Relaxed structures from a DFT study of the aqueous cleavage of the B-O bond of B(OH)2-OSi(OH)3 (a cluster model of borosilicate glass) by water; no further explicit waters

They can include metastable forms and fragments. Learned potentials proposed many of the starting structures.

The reactants' complex (1 B, 7 H, 7 O and 1 Si atoms, singlet), relaxed in B3LYP-D4 in a continuum of water:
16
pbc="F F F"
O -1.12 -0.14 2.036
Si -0.187 0.837 1.114
O 1.38 0.401 1.069
O -0.274 2.342 1.742
O -0.875 0.801 -0.357
B -1.055 0.179 -1.568
O -0.36 -0.914 -1.99
O -1.995 0.672 -2.441
O 1.645 -1.889 -0.365
H -0.87 -0.283 2.961
H 1.598 -0.44 0.599
H 0.33 3.026 1.414
H 0.332 -1.26 -1.383
H -2.465 1.442 -2.088
H 1.45 -2.713 0.111
H 2.466 -2.061 -0.853

The products' complex (1 B, 7 H, 7 O and 1 Si atoms, singlet), relaxed in B3LYP-D4 in a continuum of water:
16
pbc="F F F"
O -0.98 1.105 -0.411
Si -0.908 1.277 1.228
O -0.587 2.808 1.697
O -2.361 1.023 1.932
O 0.251 0.253 1.716
B 1.165 -1.562 -1.386
O 0.451 -0.595 -2.024
O 1.897 -2.486 -2.086
O 1.166 -1.628 -0.005
H -1.649 1.593 -0.916
H 0.265 3.198 1.451
H -2.792 0.163 1.818
H -0.047 0.011 -1.428
H 1.839 -2.37 -3.047
H 0.584 -0.447 1.101
H 1.708 -2.345 0.359
